Calculated properties

atomic N on the Mo/Si-terminated tetragonal MoSi2(110) surface, 3 N adatoms per cell (5.6 nm⁻²), the most weakly bound one in its preferred site while the rest remain adsorbed by rev-vdW-DF2 => height of N above the clean surface's top atoms 0.82 Å, distance from N to the nearest Si 1.74 Å, distance from N to the nearest other N of the layer 3.46 Å, Bader charge of N -1.91 e
Sc-terminated ScSi(010) with N at the transition state for inward diffusion, axes c < a < b, the most weakly bound atom of an adsorbed layer of 5.2 N atoms/nm² (3 per cell), with the others left on the surface, between its most stable site up to 2.15 Å deep and that 2.15 to 4.3 Å deep by rev-vdW-DF2 => height of N above the clean surface's top atoms -2.84 Å, distance from N to the nearest Si 1.74 Å, distance from N to the nearest Sc 2.01 Å, distance from N to the nearest other N of the layer 3.67 Å, Bader charge of N -1.90 e